First-principles data

At the harmonic transition-state theory on r2SCAN+rVV10//rev-vdW-DF2 level, MoOCl4* → MoOCl3* + Cl* on Mo(321) precovered with 5.4 Si/nm² (slab cell with a surface area of 1.11 nm²) (remark: the same calculation in rev-vdW-DF2 missed its lab check on clean surfaces' barriers; may be too fast, as any rise to the separated fragments isn't counted; further bonds break past the saddle) shows a log10 of the reaction probability per collision from the gas (300 °C) of 0.0.
At the harmonic transition-state theory on RPBE//rev-vdW-DF2 level, CH3CH2OH* dissociation to CH3CH2O* and H* on Ir(111) with 1.9 preadsorbed methylcyclopentadienyl groups per nm² (slab cell with a surface area of 1.61 nm²) (remark: any barrier to entering the layer is left out) shows a log10 of the reaction probability per collision from the gas (300 °C, if the layer doesn't block it) of -12.1.
According to harmonic transition-state theory on r2SCAN+rVV10//rev-vdW-DF2, the reaction Si2Cl6* → 2 SiCl3* on Si-terminated NbSi2(10-12) precovered with 7.8 Cl per nm² (1.53 nm² cell) (remark: the same calculation in rev-vdW-DF2 missed its lab check on clean surfaces' barriers; the surface itself rearranges; counts from the reactant's rearranged layer; the top may be too high, as its layer is in a higher form than the reactant's; only an estimate, as no saddle converged; may be too fast, as any rise to the separated fragments isn't counted) has a log10 of the reaction probability per collision from the gas (300 °C, if the layer doesn't block it) of -43.3.
At the harmonic transition-state theory on RPBE//rev-vdW-DF2 level, the reaction Ru(C2H5)Cp(CO)2* → Ru(CH3CH)Cp(CO)2* + H* on Ru(10-15) precovered with 8.9 O per nm² (slab cell with a surface area of 1.69 nm²) (remark: the layer has a lower arrangement that the search missed; the layer rearranges into a higher form than its reference, and a lower one may exist; the search may have missed a lower arrangement of the layer; any barrier to entering the layer is left out; may be too fast, as any rise to the separated fragments isn't counted) shows a log10 of the reaction probability per collision from the gas (300 °C, if the layer doesn't block it) of -14.5.
At the harmonic transition-state theory on optB88-vdW//rev-vdW-DF2 level, the reaction Rh(C2H4)2(Cp)* → Rh(C2H4)2* + (Cp)* on Rh(211) precovered with 7.3 CO per nm² (slab cell with a surface area of 1.78 nm²) (remark: the same calculation in rev-vdW-DF2 missed its lab check on clean surfaces' barriers; only an estimate, as no saddle converged; may be too fast, as any rise to the separated fragments isn't counted) shows a log10 of the reaction probability per collision from the gas (300 °C, if the layer doesn't block it) of 0.0.
At the harmonic transition-state theory on RPBE//rev-vdW-DF2 level, the reaction Ni(tmeda)Cl2* → Ni(tmeda)Cl* + Cl* on Ni/Si-terminated NiSi(111) precovered with 3.9 I per nm² (1.54 nm² cell, tmeda: tetramethylethylenediamine) (remark: any barrier to entering the layer is left out; may be too fast, as any rise to the separated fragments isn't counted; may be bound too weakly, as this method favours another spin) shows a log10 of the reaction probability per collision from the gas (300 °C, if the layer doesn't block it) of -11.5.
According to harmonic transition-state theory on optB88-vdW//rev-vdW-DF2, the reaction Ni(CO)4* → Ni(CO)3* + CO* on Al/Ni-terminated NiAl(110) precovered with 2.1 CH3CH(CH2)CH3 per nm² (slab cell with a surface area of 0.94 nm²) (remark: the same calculation in rev-vdW-DF2 missed its lab check on clean surfaces' barriers; no saddle, as the path falls straight to the products; may be too fast, as any rise to the separated fragments isn't counted) has a log10 of the reaction probability per collision from the gas (300 °C, if the layer doesn't block it) of 0.0.
According to harmonic transition-state theory on r2SCAN+rVV10//rev-vdW-DF2, the reaction Al(CH3CH(CH2)CH3)3* → Al(CH3CH(CH2)CH3)2* + CH3CH(CH2)CH3* on Al-terminated θ-CuAl2(001) precovered with 1.6 hfac per nm² (1.83 nm² cell, hfac: hexafluoroacetylacetonate) (remark: the same calculation in rev-vdW-DF2 missed its lab check on clean surfaces' barriers; the barrier may be far too high, as the top wasn't joined to the reactant; no saddle, as the path falls straight to the products; may be too fast, as any rise to the separated fragments isn't counted) has a log10 of the reaction probability per collision from the gas (300 °C, if the layer doesn't block it) of -2.3.
According to harmonic transition-state theory on RPBE//rev-vdW-DF2, the reaction Ru(tmm)(CO)3* → Ru(CH2C(CH)CH2)(CO)3* + H* on Al-terminated RuAl(100) precovered with 14.9 Al per nm² (1.61 nm² cell, tmm: trimethylenemethane) (remark: the surface itself rearranges; the layer is metastable; a lower path, on which other bonds change too, may exist; may be too fast, as any rise to the separated fragments isn't counted) has a log10 of the reaction probability per collision from the gas (300 °C) of -13.7.
According to harmonic transition-state theory on RPBE//rev-vdW-DF2, the reaction CH3CHCH2* → CH2CHCH2* + H* on Si-terminated IrSi(011) (axes b < a < c) precovered with 5.1 Cl per nm² (1.57 nm² cell) (remark: the layer rearranges into a higher form than its reference, and a lower one may exist; any barrier to entering the layer is left out) has a log10 of the reaction probability per collision from the gas (300 °C, if the layer doesn't block it) of -16.4.
At the harmonic transition-state theory on rev-vdW-DF2 level, the reaction CoCp(CO)2* → Co(cyclo[CCHCHCHCH])(CO)2* + H* on Co/Si-terminated CoSi(100) precovered with 6.4 Cl per nm² (slab cell with a surface area of 1.56 nm²) (remark: this method missed its lab check on clean surfaces' barriers; any barrier to entering the layer is left out; may be too fast, as any rise to the separated fragments isn't counted) shows a log10 of the reaction probability per collision from the gas (300 °C, if the layer doesn't block it) of -1.0.
According to harmonic transition-state theory on optB88-vdW//rev-vdW-DF2, the reaction Ti(CH3)Cl3* → TiCl3* + CH3* on Al-terminated Al3Ti(110) precovered with 17.1 H per nm² (1.4 nm² cell) (remark: the same calculation in rev-vdW-DF2 missed its lab check on clean surfaces' barriers; the saddle has no imaginary mode on a rigid slab; the layer rearranges into a higher form than its reference, and a lower one may exist; the search may have missed a lower arrangement of the layer; any barrier to entering the layer is left out; may be too fast, as any rise to the separated fragments isn't counted) has a log10 of the reaction probability per collision from the gas (300 °C, if the layer doesn't block it) of 0.0.
According to harmonic transition-state theory on optB88-vdW//rev-vdW-DF2, Cl loss from MoO2Cl2* to give MoO2Cl* and Cl* on the Si-terminated (110) facet of Mo3Si already carrying 8.9 Si adatoms per nm² (slab cell with a surface area of 1.35 nm²) (remark: the same calculation in rev-vdW-DF2 missed its lab check on clean surfaces' barriers; no saddle, as the path falls straight to the products; may be too fast, as any rise to the separated fragments isn't counted) has a log10 of the reaction probability per collision from the gas (300 °C) of 0.0.
At the harmonic transition-state theory on r2SCAN+rVV10//rev-vdW-DF2 level, the reaction SiH3CH3* → SiH2CH3* + H* on Si-terminated CoSi2(111) precovered with 5.4 Co per nm² (1.12 nm² cell) (remark: the same calculation in rev-vdW-DF2 missed its lab check on clean surfaces' barriers; the saddle has no imaginary mode on a rigid slab; may include the slab's own magnetism) shows a log10 of the reaction probability per collision from the gas (300 °C) of 0.0.
At the harmonic transition-state theory on optB88-vdW//rev-vdW-DF2 level, the reaction ScCp2Cl* → Sc(cyclo[CCHCHCHCH])CpCl* + H* on Al/Sc-terminated Al3Sc(111) precovered with 2.5 (Cp) per nm² (slab cell with a surface area of 2.03 nm²) (remark: the same calculation in rev-vdW-DF2 missed its lab check on clean surfaces' barriers; the surface itself rearranges; any barrier to entering the layer is left out; may be too fast, as any rise to the separated fragments isn't counted) shows a log10 of the reaction probability per collision from the gas (300 °C, if the layer doesn't block it) of -4.4.
According to harmonic transition-state theory on RPBE//rev-vdW-DF2, RhCl3* → RhCl2* + Cl* on Si-terminated RhSi(011) (MnP type, b < a < c) with 15.2 H nm⁻² preadsorbed (slab cell with a surface area of 1.58 nm²) (remark: the saddle has no imaginary mode on a rigid slab; may be too fast, as any rise to the separated fragments isn't counted) has a log10 of the reaction probability per collision from the gas (300 °C, if the layer doesn't block it) of 0.0.
According to harmonic transition-state theory on RPBE//rev-vdW-DF2, the elementary step *SiHCl3 → *SiHCl2 + *Cl on Si-terminated C54-TiSi2(111) in the presence of 4.4 preadsorbed CH3CH(CH3)O per nm² (slab cell with a surface area of 1.36 nm²) (remark: the layer has a lower arrangement that the search missed; the surface itself rearranges; counts from the reactant's rearranged layer; the search may have missed a lower arrangement of the layer; the barrier may be too low, as DFT didn't follow the whole path; a lower path may have been missed) has a log10 of the reaction probability per collision from the gas (300 °C, if the layer doesn't block it) of -27.4.
At the harmonic transition-state theory on RPBE//rev-vdW-DF2 level, the reaction PtCl2(CO)2* → PtCl2(CO)* + CO* on Si-terminated PtSi(011) (axes b < a < c) precovered with 5.7 I per nm² (slab cell with a surface area of 1.58 nm²) (remark: the surface itself rearranges; the layer rearranges into a higher form than its reference, and a lower one may exist; getting through the layer probably has a higher barrier; only an estimate, as no saddle converged; may be too fast, as any rise to the separated fragments isn't counted) shows a log10 of the reaction probability per collision from the gas (300 °C, if the layer doesn't block it) of -30.0.
At the harmonic transition-state theory on rev-vdW-DF2 level, the reaction SiH3Cl* → SiH2Cl* + H* on Si-terminated tetragonal MoSi2(112) precovered with 9.7 CO per nm² (1.24 nm² cell) (remark: this method missed its lab check on clean surfaces' barriers; the layer has a lower arrangement that the search missed; the surface itself rearranges; counts from the reactant's rearranged layer; the top may be too high, as its layer is in a higher form than the reactant's; may include a further rebuilding of the surface) shows a log10 of the reaction probability per collision from the gas (300 °C, if the layer doesn't block it) of -19.1.
According to harmonic transition-state theory on r2SCAN+rVV10//rev-vdW-DF2, the reaction SiH2Cl2* → SiH2Cl* + Cl* on Si-terminated TaSi2(10-12) precovered with 17.7 Ta per nm² (1.53 nm² cell) (remark: the same calculation in rev-vdW-DF2 missed its lab check on clean surfaces' barriers; the layer has a lower arrangement that the search missed; the surface itself rearranges; further bonds break past the saddle) has a log10 of the reaction probability per collision from the gas (300 °C) of 0.0.
According to harmonic transition-state theory on RPBE//rev-vdW-DF2, AlH(CH3)2* → Al(CH3)2* + H* on Br-precovered, Al-terminated Al3Ta(110) (7.2 Br/nm²) (slab cell with a surface area of 1.4 nm²) (remark: the layer has a lower arrangement that the search missed; the barrier may be too high, as the path starts above the reactants' lowest state; the saddle has no imaginary mode on a rigid slab; the surface itself rearranges; counts from the reactant's rearranged layer; the top may be too high, as its layer is in a higher form than the reactant's; may include a further rebuilding of the surface; any barrier to entering the layer is left out) has a log10 of the reaction probability per collision from the gas (300 °C, if the layer doesn't block it) of -16.5.
According to harmonic transition-state theory on rev-vdW-DF2, the reaction RuF5* → RuF4* + F* on Ru/Si-terminated CsCl-type RuSi(110) with 7.2 CH3 per nm² preadsorbed (slab cell with a surface area of 0.97 nm²) (remark: this method missed its lab check on clean surfaces' barriers; the saddle has no imaginary mode on a rigid slab; the surface itself rearranges; the layer rearranges into a higher form than its reference, and a lower one may exist; the saddle is mainly another motion than the bond's breaking; may be too fast, as any rise to the separated fragments isn't counted) has a log10 of the reaction probability per collision from the gas (300 °C, if the layer doesn't block it) of 0.0.